Computed values

the reaction MoO2F2(g) + 3 SiH4(g) → Mo(s) + SiF2(g) + 2 SiH3OH(g) + 2 H2(g) by optB88-vdW//rev-vdW-DF2 (remark: this method missed its lab check, putting depositions too far uphill) → electronic reaction energy ΔE_r -1.78 eV, reaction free energy at 200 °C with each gas at 1 bar -2.38 eV, reaction free energy at 300 °C with each gas at 1 bar -2.53 eV, reaction free energy at 400 °C with each gas at 1 bar -2.69 eV
magnesium-doped P6₃mc GaN with 2.08% substitution on the gallium sublattice (9.2×10²⁰ dopant atoms/cm³), periodic array of neutral dopants, at the undoped r2SCAN lattice by r2SCAN meta-GGA (remark: not checked against measurements) → change in the hole Fermi energy due to spin-orbit coupling (measured down from the valence band edge, rigid-band undoped host, same hole count) 0.002 eV